DFT results

ZrNbSn2Sb2 (space group P4mm)
functional: r²SCAN+SOC
computed band gap: 0.00 eV